Formula  Symmetry  Theory  VBM offset between the two spin channels [eV]  Opposite-spin conduction band edge above the CBM [eV]
cesium europium iodide CsEu₂I₅  P2₁/c, no. 14  r2SCAN+rVV10  2.36  0.43
Pa1 Rb3 Sb3 Se8  R3̄m, no. 166  r2SCAN+rVV10  1.22  0.11
(NH4)2NaCrF6  Fm-3m  r2SCAN+U  2.23  0.81
potassium protactinium neptunium nitride K₂PaNpN₄  P2/m, no. 10  r2SCAN  0.52  0.36